Compound & Symmetry & System & Functional & Result \\
\hline
Zr3Te2Se & Cmcm & - & BEEF-vdW & cell volume per atom 23 Å^3/atom \\
InTi$_4$C$_2$P & P$\bar{6}$m2 & Ta substituting for Ti (site 2 of 2), 1 out of 16 & vdW-DF3-opt1 & electronic density of states near the Fermi level (within about 0.4 eV) 0.465 states/eV per atom \\